Calculations on the reaction (MeCp)* + O* → cyclo[C(CH2)CHCHCHCH]* + OH* on Ru(0001) with RPBE//rev-vdW-DF2 yield an energy barrier measured from the isolated adsorbed reactants of 1.36 eV.
Calculations on the step in which adsorbed MoF2 and adsorbed H react to give adsorbed MoF and adsorbed HF on Mo(111) with optB88-vdW//rev-vdW-DF2 (remark: the same calculation in rev-vdW-DF2 missed its lab check) yield an energy barrier measured from the isolated adsorbed reactants of 1.77 eV.